DFT results

At the r²SCAN+U level, MnInGaF$_{6}$ (space group P312) (remark: without LO-TO splitting) shows a highest zone-center phonon frequency of 508 cm-1. According to r²SCAN, Sr$_{6}$GeO$_{8}$ (space group Fm-3m) has an isochoric specific heat at 298 K of 0.444 J/(g K).